Task: estimate the PET-MAD-S 1.6 (machine-learned potential) result for tetragonal Hf1 Nb1 O6 Pb2 (P4/mmm) (-0.75% isotropic strain within the (001) plane).
Answer: strain energy E_s 1.810 meV per atom and mean biaxial stress (tension positive) -2.865 GPa

Task: estimate the MACE-MPA-0+D3(BJ) (machine-learned potential) result for Al4HfTiO10 (Amm2) (+2.4% biaxial strain in the (001) plane).
Answer: strain energy E_s 13.27 meV per atom and mean biaxial stress (tension positive) 7.994 GPa

Q: What does PET-OMat-S (machine-learned potential) give for kappa-Fe₃AlC (Pm-3m) (+1.5% [001] uniaxial strain)?
A: The strain energy E_s is 2.834 meV per atom and the σ_uniaxial (tensile > 0) is 5.724 GPa.

Q: What does PET-OMAD-S (machine-learned potential) give for LiBiTi2O6 (R3) (+1.5% biaxial strain in the (0001) plane)?
A: The strain energy E_s is 4.123 meV per atom and the mean biaxial stress (tension positive) is 3.893 GPa.